Simulation summary

A (221) slab of tetragonal intermetallic VCuAl2 [P4/mmm] was studied in DFT (r2SCAN), where its electron work function equals 4.14 eV.
Within r2SCAN+rVV10, the (201) surface of Zr3Ge2 [P4/mbm] is found to have an electron work function of 4.08 eV.